With PBEsol ΔSCF on r2SCAN+rVV10 geometries, we obtain for an O atom (in C7H6O; bonded to C, and to Si of the surface) of reacted benzaldehyde (turned into C8H9O (with CH3 from the slab, on Si)) on α-cristobalite SiO2(101) slab terminated by 2.4 Me3SiO and 2.4 OH groups per nm² of surface (coverage 0.61 per nm²) (remark: its lab check passed, but had no case like this; one of several forms of this termination; other products may be lower) a binding energy E_b of the oxygen 1s level with respect to the vacuum level of the surface without adsorbates (calibrated to one measured line) of 536.61 eV and an oxygen 1s core-electron binding energy shift (ΔCEBE) from the same level in the substrate of -0.61 eV.